Task: estimate the DFT (r2SCAN) result for potassium hexafluorotantalate (Fm-3m) (in the RbTaF6 lattice).
Answer: average nearest-neighbor distance ⟨dNN⟩ 2.023 Å

Task: estimate the SevenNet-0+D3(BJ) (machine-learned potential) result for aluminum niobate (F-43m).
Answer: volume per atom 24.3 Å³/atom

Task: estimate the DFT (PBEsol) result for Fe3Sn2Pb (P-6m2).
Answer: volume per atom 17.8 Å³/atom

Q: What does PET-OMat-S (machine-learned potential) give for Zn2Cd2SSe2Te (P1)?
A: The Hill shear modulus is 20.30 GPa, the Young's modulus (Voigt–Reuss–Hill average) is 53.42 GPa, the highest Γ-point phonon frequency of the simulation cell is 268.3 cm^-1, the mixing energy relative to Zn4SSe2Te and Cd4SSe2Te in the I-4 structure is 4.284 meV atom⁻¹, the isotropic Poisson ratio (VRH) is 0.316 and the longitudinal wave speed cL in a polycrystal is 3.822 km/s.

Task: estimate the rVV10 result for SnGeBi2Te5 (R3m) (under uniaxial strain of +1.6% in the [1-100] direction) (remark: without LO-TO splitting).
Answer: highest optical phonon frequency at Γ 159 cm^-1

Q: What does DFT (r2SCAN) give for Mg2Be2SSe3 (P3m1)?
A: The D_calc is 3.354 g cm⁻³, the average nearest-neighbor distance ⟨dNN⟩ is 2.294 Å, the lattice parameter along the a axis is 3.859 Å, the cell parameter along the c axis is 12.88 Å and the mean Mg-site bond distance (CN = 4) is 2.473 Å.

Task: estimate the MACE-MPA-0 (machine-learned potential) result for Li2ZnGeTe4 (I-42m).
Answer: Hill shear modulus 10.29 GPa, Young's modulus (Voigt–Reuss–Hill average) 27.41 GPa, C11 34.91 GPa, C12 23.18 GPa, C13 22.25 GPa and C33 38.61 GPa

Q: What does DFT (PBEsol) give for HfZr2Ru3 (P4/mmm) (under uniaxial strain of -4.5% in the [001] direction)?
A: The min. optical phonon freq. at Γ (imag. as negative) is 78.19 cm^-1.

Task: estimate the PET-OMat-S (machine-learned potential) result for HfNb2N (P4/nmm).
Answer: formation energy per atom -0.85 eV per atom

Task: estimate the DFT (LDA) result for Rh2IrSb (I4/mmm).
Answer: min. optical phonon freq. at Γ (imag. as negative) 113.2 cm^-1

Task: estimate the HSE06+D3 result for LiYCl4 (C2/m) (+2% uniaxial strain along [010], other dimensions held).
Answer: computed Eg^dir 5.424 eV, ΔE vs. the undeformed cell 1.376 meV atom⁻¹ and longitudinal stress in uniaxial tension (+) or compression (−) 1.022 GPa

Task: estimate the PET-MAD-S 1.6 (machine-learned potential) result for Al2InGaAsSb3 (Amm2).
Answer: θD^el 250.3 K